Calculated properties

crystal  space group  system  functional  remark  result  measured
TaNi2Al3  P4/mmm  -  SCAN+rVV10  -  atomic volume 13.0 Å^3/atom  -
GaAlNP  Pmc21  -  PBEsol  -  atomic volume 15.0 Å^3/atom  -
NaInZrF6  P312  -  r2SCAN+SOC  doubtful  mh* (harmonic average over directions) 1.996 m0  -
Ca4SeTe3  Cmmm  -  LDA  -  aggregate shear-wave velocity VS 2.572 km/s; Debye temperature ΘD from the average sound velocity 277.9 K  -
LiSr2NS  P4/mmm  -  CAM-B3LYP  -  calculated electronic band gap 4.06 eV  -
RbAlBiH  P3m1  -  HISS+SOC  -  calculated electronic band gap 0.99 eV  -
RhNiSi4  R-3m  -  PET-OMat-S (machine-learned potential)  -  shear modulus (VRH average) 29.36 GPa; isotropic Young's modulus in the Voigt–Reuss–Hill (VRH) scheme 82.77 GPa; c11 190.8 GPa; c12 121.5 GPa; c13 140.7 GPa; c33 188.8 GPa  -
Pb5C3Ge2  I-4m2  -  PBEsol  -  atomic volume 23.3 Å^3/atom  -
L12 TiZn3  Pm-3m  -  LDA  -  average DOS within approximately ±0.4 eV of the Fermi level 0.699 states/eV per atom  -
LiHg2TlSe3S  Cm  -  PBEsol  -  ΔHf -0.41 eV/atom  -
Ca2CdNSb  P4/mmm  -  PET-MAD-S 1.6 (machine-learned potential)  without LO-TO splitting  highest optical phonon frequency at Γ 462 1/cm  -
SnGeN2  I-42d  -  r2SCAN  -  average DOS within approximately ±0.2 eV of the Fermi level 0.043 states/eV per atom  -
Al2SSeTe  Cm  -  r2SCAN  doubtful: two programs disagree under PBEsol  electron effective mass 0.48 m0  -
FeGaGe  P4/nmm  -  vdW-DF3-opt1  -  atomic volume 14.1 Å^3/atom  -
In7SnPb  P312  -  OFR2  -  ΔHf 0.02 eV/atom  -
Ti4NbC4  I4/m  -  OFR2  -  ΔHf -0.93 eV/atom  -
Y3ScPt4Sb4  P-43m  -  PET-OMAD-S (machine-learned potential)  -  aggregate shear-wave velocity VS 2.308 km/s; Debye temperature ΘD from the average sound velocity 270.8 K  -
Hf2PdAg  Fm-3m  -  HSE06  without LO-TO splitting  highest optical phonon frequency at Γ 126 1/cm  -
gallium(III) chloride  P-1  at p = 3 GPa  G0W0+BSE  -  binding energy of the lowest Q = 0 exciton 0.891 eV; lowest bright exciton energy 5.580 eV; 589 nm refractive index with excitonic contributions included 1.897  -
TaWNi  Ima2  -  MS-PBEl  -  average DOS within approximately ±0.4 eV of the Fermi level 0.797 states/eV per atom; energy of mixing ΔE_mix (reference states: W2Ni and Ta2Ni, both in space group I4/mcm) -19.66 meV atom⁻¹  -
tetracobalt nitride  Pm-3m  +1% uniaxial deformation along [111]  PBEsol  -  calculated electronic band gap 0.00 eV  -
CsTlI2  R3m  -  r2SCAN  doubtful: two programs disagree under PBEsol  mh* (harmonic average over directions) 2.042 m0  -
SrCd2TeO6  R-3  -  optPBE-vdW  without LO-TO splitting  highest optical phonon frequency at Γ 662 1/cm  -
SrCaMg3Ga  R3m  -  SCAN  doubtful: it includes the strain energy of another functional's geometry  energy of mixing ΔE_mix (reference states: Ca2Mg3Ga and Sr2Mg3Ga, both in space group R-3m) 3.661 meV atom⁻¹  -
K2NaVO8  I-42m  -  r2SCAN  -  calculated smallest direct gap 1.594 eV  -
WNbAs2P2  Cm  -  PET-OMAD-S (machine-learned potential)  -  shear modulus (VRH average) 91.06 GPa; isotropic Young's modulus in the Voigt–Reuss–Hill (VRH) scheme 227.5 GPa; Poisson's ratio (Hill) 0.249; longitudinal sound velocity vl (polycrystalline) 5.702 km/s; aggregate shear-wave velocity VS 3.296 km/s; Debye temperature ΘD from the average sound velocity 431.1 K  -
Cd2YAsO6  R3  -  GW (G₀W₀@r2SCAN)  -  calculated smallest direct gap 3.601 eV  -
CaBiAlO4  C2/m  -  r2SCAN-L  -  electron effective mass 0.60 m0  -
Ge3P2As  C2/m  -  PBEsol  -  shear modulus (VRH average) 36.47 GPa; isotropic Young's modulus in the Voigt–Reuss–Hill (VRH) scheme 89.65 GPa; Poisson's ratio (Hill) 0.229; longitudinal sound velocity vl (polycrystalline) 4.634 km/s; aggregate shear-wave velocity VS 2.747 km/s; Debye temperature ΘD from the average sound velocity 331.9 K  -
PdPt5Ag2  Immm  +1.6% uniaxial strain along [001]  HISS  -  average DOS within approximately ±0.2 eV of the Fermi level 0.585 states/eV per atom; E_strain 1.736 meV atom⁻¹; applied uniaxial stress (σ > 0 for tension) 2.452 GPa  -
Mg5Se4Te  R3m  -  r2SCAN  -  mh* (harmonic average over directions) 0.537 m0  -
AlB2-type hafnium diboride  P6/mmm  -  HSE06  doubtful: it includes the strain energy of another functional's geometry  ΔHf -1.09 eV/atom  formation enthalpy -326.4 kJ/mol